First-principles data

Calculations on a neutral Ir vacancy (4-fold site) in Y2Ir3PtSi4 in P-4m2 (30-atom cell) with HSE06 yield a near-Fermi-level density of states (DOS, window half-width ≈ 0.4 eV) of 0.350 states/eV per atom.
With PBEsol, we obtain for a bismuth substitutional on titanium (Bi_Ti) in Ti3AlC in #166 (1 in 21) a substitution energy of 4.98 eV.
Calculations on ZrCuGa (11-20) in #187 (8.3 Å film) with r²SCAN yield an average nearest-neighbour interatomic distance of 2.551 angstrom, an extent of the slab's atomic coordinates along the surface normal of 6.598 angstrom and a shortest interatomic distance of 2.378 angstrom.
Calculations on Ca4GeS5 in #79 with r2SCANh yield a median energy of optical transitions of 6.164 eV.
Calculations on a (010) film of NbPd2 (about 10 Å thick, with Pt for the outermost Pd) with r²SCAN yield a near-Fermi-level density of states (DOS, window half-width ≈ 0.2 eV) of 0.836 states/eV per atom.
Calculations on rock salt ThN with PBEsol yield a ΔE_f of -1.69 eV/atom. When it is measured, the formation enthalpy is -389 kJ/mol (NaCl type).
Calculations on AuSnSb in #61 with PBEsol yield a ΔE_f of -0.16 eV/atom.
With r²SCAN, we obtain for Pd2InSb (010) in #14 (9.4 Å film) an average nearest-neighbour interatomic distance of 2.666 angstrom, an extent of the slab's atomic coordinates along the surface normal of 8.822 angstrom and a shortest interatomic distance of 2.635 angstrom.